Calculated properties

With PBE+D3(BJ), we obtain for a neutral Te antisite on the Se site (site 3 of 3) in ordered HfSe0.75Te1.25 [P3m1] (36-atom simulation cell) a mean outward shift of the defect site's first shell of neighbours of 0.079 Å and a largest shift of a host atom of 0.086 Å. With PBEsol, we obtain for a neutral vacancy on the O sublattice (site 4 of 4) in HfWO4 [P2_1] (24-atom simulation cell) a mean outward shift of the defect site's first shell of neighbours of -0.049 Å and a largest shift of a host atom of 0.074 Å. With PBEsol, we obtain for a neutral vacancy on the Se sublattice in TlAlSSe [R3m] (28-atom simulation cell) a mean outward shift of the defect site's first shell of neighbours of 0.262 Å and a largest shift of a host atom of 0.264 Å. Calculations on a neutral vacancy on the Co sublattice (site 2 of 2) in RuCoNi2Ge4 [Pm] (32-atom simulation cell) with PBEsol yield a mean outward shift of the defect site's first shell of neighbours of -0.059 Å and a largest shift of a host atom of 0.104 Å. Calculations on a neutral vacancy on the As sublattice (site 1 of 2) in ordered AlAs0.75Sb0.25 [Amm2] (32-atom simulation cell) with PBE yield a mean outward shift of the defect site's first shell of neighbours of -0.133 Å and a largest shift of a host atom of 0.913 Å. With PBE, we obtain for a neutral vacancy on the Sn sublattice (3-fold site) in Mg2Sn2As3 [R3m] (28-atom simulation cell) a mean outward shift of the defect site's first shell of neighbours of -0.220 Å and a largest shift of a host atom of 1.398 Å. Calculations on a neutral vacancy on the S sublattice in HgZnSSe [R3m] (28-atom simulation cell) with PBE yield a mean outward shift of the defect site's first shell of neighbours of -0.328 Å and a largest shift of a host atom of 0.651 Å. Calculations on a neutral W vacancy in WTaO4 [P-421m] (24-atom cell) with r2SCAN yield a mean outward shift of the defect site's first shell of neighbours of 0.187 Å and a largest shift of a host atom of 0.285 Å. Calculations on a neutral vacancy on the N sublattice (site 2 of 4) in ordered Ge1.5Si1.5N4 [C2] (28-atom simulation cell) with PBE yield a mean outward shift of the defect site's first shell of neighbours of -0.089 Å and a largest shift of a host atom of 0.234 Å. Calculations on a neutral Ag antisite on the Sr site in SrAg4PSb [R3m] (28-atom simulation cell) with PBEsol (remark: doubtful: the result may have an error that comes from the set-up or the analysis) yield a mean outward shift of the defect site's first shell of neighbours of -0.105 Å. Calculations on a neutral Sn antisite on the Mg site in Mg4SnSiO8 [F-43m] (28-atom simulation cell) with PBE yield a mean outward shift of the defect site's first shell of neighbours of 0.159 Å and a largest shift of a host atom of 0.419 Å. With r2SCAN, we obtain for a neutral vacancy on the Al sublattice (next to 1 As and 3 Sb) in Al3AsSb2 [Cm] (30-atom simulation cell) a mean outward shift of the defect site's first shell of neighbours of -0.200 Å and a largest shift of a host atom of 0.326 Å. With r2SCAN, we obtain for a neutral N vacancy (site 2 of 3) in YSc5N6 [P-3m1] (36-atom cell) a mean outward shift of the defect site's first shell of neighbours of 0.106 Å and a largest shift of a host atom of 0.107 Å. With PBE, we obtain for a neutral Cd vacancy in CdAl2Se4 [Fd-3m] (28-atom cell) a mean outward shift of the defect site's first shell of neighbours of -0.049 Å and a largest shift of a host atom of 0.075 Å. With PBEsol, we obtain for a neutral vacancy on the Ta sublattice in TiTaNbN3 [Pmm2] (24-atom simulation cell) a mean outward shift of the defect site's first shell of neighbours of 0.107 Å and a largest shift of a host atom of 0.138 Å. With r2SCAN, we obtain for a neutral N vacancy (site 3 of 4) in InSc3N4 [Pmm2] (32-atom cell) a mean outward shift of the defect site's first shell of neighbours of -0.030 Å and a largest shift of a host atom of 0.214 Å. Calculations on a neutral vacancy on the As sublattice in Ag3As [P6_3cm] (24-atom simulation cell) with PBEsol yield a mean outward shift of the defect site's first shell of neighbours of -0.156 Å and a largest shift of a host atom of 0.575 Å. Calculations on a neutral vacancy on the W sublattice (site 2 of 3) in W3MoS6Se2 [P3m1] (36-atom simulation cell) with PBE+D3(BJ) yield a mean outward shift of the defect site's first shell of neighbours of -0.034 Å and a largest shift of a host atom of 0.126 Å. With r2SCAN, we obtain for a neutral vacancy on the In sublattice (site 2 of 2) in ScInAlN3 [P-3m1] (48-atom simulation cell) a mean outward shift of the defect site's first shell of neighbours of 0.103 Å and a largest shift of a host atom of 0.140 Å. With PBEsol, we obtain for a neutral vacancy on the C sublattice (site 3 of 3) in 6H-SiC [P6_3mc] (48-atom simulation cell) a mean outward shift of the defect site's first shell of neighbours of 0.003 Å and a largest shift of a host atom of 0.079 Å. With PBE+D3(BJ), we obtain for a neutral S-on-W antisite (next to 6 Se) in W2SSe3 [Pmn21] (24-atom cell) a mean outward shift of the defect site's first shell of neighbours of 0.150 Å and a largest shift of a host atom of 0.552 Å. With PBEsol, we obtain for a neutral Ni antisite on the Mn site (next to 8 Ni and 4 Pt) in Mn2Pt3Ni3 [P4mm] (32-atom simulation cell) a mean outward shift of the defect site's first shell of neighbours of -0.018 Å and a largest shift of a host atom of 0.025 Å. With PBE+D3(BJ), we obtain for a neutral vacancy on the Se sublattice (site 3 of 4) in ordered W0.25Mo0.75Se2 [Pmm2] (24-atom simulation cell) a mean outward shift of the defect site's first shell of neighbours of -0.046 Å and a largest shift of a host atom of 0.057 Å. Calculations on a neutral Sn antisite on the Si site in ordered Sn0.375Si0.125Ge0.5 [Cm] (-0.5% biaxial strain in the (11-20) plane of the ordered structure, 32-atom supercell) with PBE yield a mean outward shift of the defect site's first shell of neighbours of 0.163 Å and a largest shift of a host atom of 0.206 Å. Calculations on a neutral vacancy on the vanadium sublattice in CV2 [P-3m1] (27-atom simulation cell) with PBEsol yield a mean outward shift of the defect site's first shell of neighbours of 0.030 Å and a largest shift of a host atom of 0.042 Å. Calculations on a neutral vacancy on the Co sublattice in PtCo2Si6 [Immm] (36-atom simulation cell) with PBE yield a mean outward shift of the defect site's first shell of neighbours of -0.062 Å and a largest shift of a host atom of 0.128 Å. Calculations on a neutral Si vacancy (site 2 of 3) in ZrTi3Si3Ge [Pm] (32-atom cell) with PBEsol yield a mean outward shift of the defect site's first shell of neighbours of -0.021 Å and a largest shift of a host atom of 0.121 Å. Calculations on a neutral Se antisite on the Ge site (site 3 of 4) in ordered GeS0.25Se0.75 [Pm] (32-atom simulation cell) with rVV10 yield a mean outward shift of the defect site's first shell of neighbours of 0.302 Å and a largest shift of a host atom of 0.548 Å. Calculations on a neutral Cu antisite on the In site in In2Cu [Fm-3m] (24-atom simulation cell) with PBEsol yield a mean outward shift of the defect site's first shell of neighbours of -0.033 Å and a largest shift of a host atom of 0.109 Å. With PBEsol, we obtain for a neutral Sb vacancy (site 1 of 2) in In4PAsSb2 [Pmm2] (32-atom cell) a mean outward shift of the defect site's first shell of neighbours of -0.295 Å and a largest shift of a host atom of 0.651 Å. Calculations on a neutral Ba vacancy in Ba2TiTaO6 [P4/mmm] (30-atom cell) with PBEsol yield a mean outward shift of the defect site's first shell of neighbours of 0.036 Å and a largest shift of a host atom of 0.157 Å. Calculations on a neutral vacancy on the Ge sublattice (6-fold site) in ordered GeS0.5Te0.5 [Cm] (36-atom simulation cell) with PBE yield a mean outward shift of the defect site's first shell of neighbours of 0.115 Å and a largest shift of a host atom of 0.413 Å.